Computed values

Calculations on Ba3Sr2CaPd3Ag3 (space group C2, No. 5) (biaxially strained by -2% in the (100) plane) with MACE-MPA-0 (machine-learned potential) yield an energy relative to the unstrained cell of 4.624 meV/atom and a mean in-plane stress, positive in tension of -1.223 GPa. With r2SCAN, we obtain for LaAg2O4 (space group I4_1/a, No. 88) (biaxially strained by +1.5% in the (001) plane, cell otherwise fixed) an energy relative to the unstrained cell of 4.476 meV/atom and a mean in-plane stress, positive in tension of 3.749 GPa.